PrNiO3 (R-3c): theory against experiment

### Lattice constant a
| source | value | notes |
|---|---|---|
| DFT (PBEsol) | 5.404 Å | calculated |
| measured | 5.458 Å | rhombohedral perovskite, 773 K, powder diffraction |
| measured | 5.461 Å | rhombohedral perovskite, 873 K, powder diffraction |

### Lattice constant c
| source | value | notes |
|---|---|---|
| DFT (PBEsol) | 12.61 Å | calculated |
| measured | 13.132 Å | rhombohedral perovskite, 873 K, powder diffraction |
| measured | 13.106 Å | rhombohedral perovskite, 773 K, powder diffraction |